First-principles data

## TiVRuSn (F-43m), (110) surface, 8.9 Å film
r2SCAN+D3(BJ) results
net magnetization: 0.75 μB/atom

## CmPd<sub>3</sub> (Pm-3m, #221), neutral Pd-for-Cm substitution (PdCm), supercell of 32 atoms
DFT (PBEsol) results
mean outward NN displacement Δr around the defect: -0.072 Å
largest displacement of a host atom: 0.072 Å

## wolframite-type GaTaO4 (P2/c), Na substituting for Ta, 1 in 8
r2SCAN meta-GGA results
substitutional energy: 13.32 eV

## Co4PdNi (P-6m2), (11-20) surface, 3.8 Å film
HSE06 hybrid DFT results
calculated energy band gap: 0.00 eV

## Pd<sub>5</sub>Au<sub>2</sub>Cu (I4/mmm, #139), neutral vacancy on the Cu sublattice (VCu), pure-element reservoirs, 32-atom supercell
DFT (PBEsol) results
ΔE<sub>f</sub>: 1.34 eV

## Al (R-3m), (10-11) surface, 12.2 Å film
HISS results
calculated energy band gap: 0.00 eV
experiment: bulk Al (phase not stated): band gap = 0 eV (a metal, no gap)

## ZrNbTi6Si8 (P2/m), neutral Si vacancy (next to 1 Nb, 4 Si, 5 Ti and 2 Zr), 32-atom cell, from the pure elements
BEEF-vdW results
remark: doubtful: it includes the strain energy of another functional's geometry
ΔE<sub>f</sub>: 1.79 eV

## Ga<sub>7</sub>As<sub>3</sub>Sb<sub>4</sub> (Cm, #8), Si-for-Ga substitution (SiGa) (site 5 of 7), substitution level 1/21
r2SCAN meta-GGA results
remark: doubtful
substitutional energy: 1.29 eV